Q: What does LDA give for SnC [P-4m2]?
A: The volume is 16.8 A^3/atom.

Q: What does HSE06 give for a sheet of BiTeCl?
A: The theoretical min. direct gap is 2.493 eV.